a shorted capacitor of tetragonal (P4mm) BaTiO3 (001) on SrO-ended SrRuO3(001) and under TiN(001), 17 cation planes thick, ending in TiO2, cubic perovskite SrRuO3 and rock-salt TiN strained to fit the film, abrupt single-domain model, polarized away from the top interface | RPBE on r2SCAN+rVV10 geometries (remark: the same calculation in HSE06 missed its lab check; the top electrode is strained by up to 6.1%; sensitive to the k-mesh; sensitive to spin; a band edge is near the Fermi level in r2SCAN+rVV10, so carriers may spill into the film; electrons in the film probably pin an interface's barrier) | electron barrier (interface that the polarization points away from): 0.04 eV | electron barrier (interface that the polarization points toward): 0.00 eV | hole barrier (interface that the polarization points away from): 1.87 eV | hole barrier (interface that the polarization points toward): 1.91 eV
a shorted capacitor of tetragonal (P4mm) BaTiO3 (001) between VO2-ended SrVO3(001) electrodes, 17 cation planes thick, ending in BaO, cubic perovskite SrVO3 strained to fit the film, abrupt single-domain model | PBEsol in Quantum ESPRESSO on r2SCAN+rVV10 geometries (remark: the same calculation in HSE06 missed its lab check; carriers spilled into the film in r2SCAN+rVV10, so barriers and fields reflect a pinned band edge, not the interface) | electron barrier (interface that the polarization points away from): 0.36 eV | electron barrier (interface that the polarization points toward): -0.18 eV | hole barrier (interface that the polarization points away from): 1.45 eV | hole barrier (interface that the polarization points toward): 1.99 eV
a shorted capacitor of polar (Pca21) HfO2 (001) between Pd(111) electrodes, 8 cation planes thick, fcc Pd strained to fit the film, abrupt single-domain model, polarization counted from cubic fluorite | PBEsol in Quantum ESPRESSO on r2SCAN+rVV10 geometries (remark: the same calculation in HSE06 missed its lab check; the electrode is strained by up to 5.3%; an electrode reconstructed) | electron barrier (interface that the polarization points away from): 2.41 eV | electron barrier (interface that the polarization points toward): 3.12 eV | hole barrier (interface that the polarization points away from): 2.04 eV | hole barrier (interface that the polarization points toward): 1.32 eV
short-circuited TaN(111)/Al0.86B0.14N(0001)/TaN(111) capacitor with a wurtzite film and Ta-terminated electrodes, thickness: 8 cation planes, alloy ordering: zigzag chains of the minority cation, electrodes: B1 TaN strained to the film, domain state: single | RPBE on r2SCAN+rVV10 geometries (remark: the same calculation in HSE06 missed its lab check; an interface reacted) | electron barrier (interface that the polarization points away from): 1.85 eV | electron barrier (interface that the polarization points toward): 1.95 eV | hole barrier (interface that the polarization points away from): 2.68 eV | hole barrier (interface that the polarization points toward): 2.58 eV
short-circuited RuAl(001)/Ga0.67Sc0.33N(0001)/RuAl(001) capacitor with a wurtzite film and Ru-terminated electrodes, 8 cation planes thick, ordered alloy with zigzag chains of the rarer cation, CsCl-type RuAl strained to fit the film, single domain | PBEsol with a finer k-mesh on r2SCAN+rVV10 geometries (remark: the same calculation in HSE06 missed its lab check; an interface reacted) | electron barrier (interface that the polarization points away from): 1.46 eV | electron barrier (interface that the polarization points toward): 0.96 eV | hole barrier (interface that the polarization points away from): 1.57 eV | hole barrier (interface that the polarization points toward): 2.07 eV
T-phase (P4mm) PbTiO3 (001) layer between two grounded Au (001) contacts, 16 cation-plane slab terminated by TiO2 at the bottom and PbO at the top, Au electrodes (fcc) strained in-plane to the film, abrupt interfaces, single domain, P up (away from the bottom interface) | r2SCAN+rVV10 (remark: the same calculation in HSE06 missed its lab check; the electrode is strained by up to 5.7%) | electron barrier (interface that the polarization points away from): 1.20 eV | electron barrier (interface that the polarization points toward): 0.38 eV | hole barrier (interface that the polarization points away from): 0.80 eV | hole barrier (interface that the polarization points toward): 1.62 eV
a shorted capacitor of tetragonal (P4mm) PbZr0.5Ti0.5O3 (001) between Al(001) electrodes, 16 cation planes thick, ending in (Zr,Ti)O2 below and PbO above, ordered alloy, fcc Al strained to fit the film, abrupt single-domain model, polarized toward the top interface | TASK on r2SCAN+rVV10 geometries (remark: the same calculation in HSE06 missed its lab check; an electrode reconstructed; carriers spilled into the film in r2SCAN+rVV10, so barriers and fields reflect a pinned band edge, not the interface) | electron barrier (interface that the polarization points away from): -0.23 eV | electron barrier (interface that the polarization points toward): 1.03 eV | hole barrier (interface that the polarization points away from): 3.63 eV | hole barrier (interface that the polarization points toward): 2.36 eV
MFM capacitor at V = 0 (film: Pca21 Hf0.5Zr0.5O2 (001), both electrodes: IrO2 (100) with O termination), 8 cation planes thick, ordered alloy, rutile IrO2 strained to fit the film, abrupt single-domain model, polarization counted from cubic fluorite, with 1 O added for each outermost cation at its top interface, polarized toward the top interface | PBEsol with a finer k-mesh on r2SCAN+rVV10 geometries (remark: the same calculation in HSE06 missed its lab check; carriers spilled into the film in r2SCAN+rVV10, so barriers and fields reflect a pinned band edge, not the interface) | electron barrier (interface that the polarization points away from): 3.19 eV | electron barrier (interface that the polarization points toward): 4.50 eV | hole barrier (interface that the polarization points away from): 0.90 eV | hole barrier (interface that the polarization points toward): -0.41 eV
MFM capacitor at V = 0 (film: Pca21 Hf0.5Zr0.5O2 (001), both electrodes: TiN (111) with N termination), 8 cation layers, ordered alloy, rock-salt TiN strained to match the film, abrupt interfaces, single domain, polarization referenced to cubic fluorite | LDA on r2SCAN+rVV10 geometries (remark: the same calculation in HSE06 missed its lab check; an electrode reconstructed) | electron barrier (interface that the polarization points away from): 2.38 eV | electron barrier (interface that the polarization points toward): 3.81 eV | hole barrier (interface that the polarization points away from): 1.66 eV | hole barrier (interface that the polarization points toward): 0.22 eV
short-circuited metal-insulator-metal stack (metal: Ta(111), insulator: wurtzite Al0.86Sc0.14N(0001)), 8 cation monolayers, alloy ordered with zigzag chains of the minor cation, misfit taken up by straining the bcc Ta, atomically abrupt interfaces, no domain walls | PBEsol on r2SCAN+rVV10 geometries (remark: the same calculation in HSE06 missed its lab check; an electrode reconstructed) | electron barrier (interface that the polarization points away from): 1.38 eV | electron barrier (interface that the polarization points toward): 1.29 eV | hole barrier (interface that the polarization points away from): 1.87 eV | hole barrier (interface that the polarization points toward): 1.97 eV
a shorted capacitor of polar (Pca21) HfO2 (001) between W(110) electrodes, 10 cation planes thick, bcc W strained to fit the film, abrupt single-domain model, polarization counted from cubic fluorite | TASK on r2SCAN+rVV10 geometries (remark: the same calculation in HSE06 missed its lab check) | electron barrier (interface that the polarization points away from): 2.34 eV | electron barrier (interface that the polarization points toward): 2.87 eV | hole barrier (interface that the polarization points away from): 3.50 eV | hole barrier (interface that the polarization points toward): 2.98 eV
short-circuited TiN(111)/Al0.67Sc0.33N(0001)/TiN(111) capacitor with a wurtzite film and Ti-terminated electrodes, 8 cation planes thick, ordered alloy with zigzag chains of the rarer cation, rock-salt TiN strained to fit the film, single domain, with In in place of all the outermost cations at its top interface, polarized away from the top interface | PBEsol on r2SCAN+rVV10 geometries (remark: the same calculation in HSE06 missed its lab check; the electrode is strained by up to 5.6%; an interface reacted) | electron barrier (interface that the polarization points away from): 1.57 eV | electron barrier (interface that the polarization points toward): 1.35 eV | hole barrier (interface that the polarization points away from): 1.13 eV | hole barrier (interface that the polarization points toward): 1.35 eV